water-solvated [Nb(C₄H₄O₆)(OH)₃(H₂O)] complex, distorted octahedral, singlet, ligand bound by 1 alcohol O and 1 carboxyl O, protonated at alcohol O and carboxyl O; ligand, in any protonation state: L-tartrate by ωB97M-V/SMD//B3LYP-D4 with no outer waters -> Wiberg bond order from Nb to the ligand's alcohol O 0.85, Wiberg bond order from Nb to the ligand's carboxyl O 0.47, lowest Wiberg bond order from Nb to hydroxide 0.95, highest Wiberg bond order from Nb to hydroxide 0.97, Wiberg bond order from Nb to water 0.25